DFT results

DFT-r2SCAN run on Sr3Ag2Au3 (space group Cmcm) finished: bare conduction-electron plasma energy Ep = 2.99 eV, unscreened plasma energy (minimum over polarisation directions) = 2.41 eV, lowest plasmon energy = 7.71 eV, plasmonic quality factor −ε1/ε2 at 633 nm = 0.36, solar energy absorption of an opaque layer = 38 %, luminous transmittance of a 10 nm thick film = 36 %
DFT-r2SCAN run on Sn2Mn3AgS8 (space group R3m, no. 160) finished: D(EF) with spin-orbit interaction = 0.37 per eV per atom
r2SCAN+U+rVV10 run on In3MnBr5 (space group I4/mcm, no. 140) finished: calculated direct gap Eg^dir = 1.91 eV
r2SCAN+rVV10 run on PuBr2Cl6 (space group C2/c, no. 15) finished: hole effective mass along c = 1.5 m_0, effective hole mass mh along the reciprocal axis a* = 47 m_0
DFT-r2SCAN run on Ag3As2Se4 (space group C2/c, no. 15) finished: Vzz(As) = -12.0 ×10²¹ V/m², As quadrupolar asymmetry parameter ηQ = 0.42, magnitude of the As quadrupole coupling constant = 90.5 MHz, highest nuclear quadrupole resonance frequency of arsenic = 46.6 MHz
DFT-r2SCAN run on Nb14WPd (space group Cmmm) finished: bare plasma frequency ωpl = 5.58 eV, root-mean-square Fermi velocity = 4.76 ×10⁵ m/s, resistivity–mean free path product (ρλ) = 7.98 ×10⁻¹⁶ Ω m², lowest Drude plasma frequency = 4.98 eV, largest principal value of ωp = 6.53 eV, best-axis ρλ = 5.82 ×10⁻¹⁶ Ω m²
DFT-r2SCAN run on Ni4Ti2HfSb4 (space group I-42m, no. 121) finished: average Hf Bader charge = 1.61 e, average Ti Bader charge = 1.41 e, average Ni Bader charge = -0.75 e, average Sb Bader charge = -0.35 e
DFT-HSE06 run on FeCoNaF6 (space group P-31c, no. 163) finished: calculated direct gap Eg^dir = 3.29 eV